{"compound": "PtRuGeSi", "space_group": "Pmc2_1, orthorhombic", "method": "MACE-MPA-0 (machine-learned potential)", "volume [A^3/atom]": 15.2}
{"compound": "Mo3Nb5", "space_group": "P4/mmm, tetragonal", "method": "DFT-PBEsol", "volume [A^3/atom]": 16.6}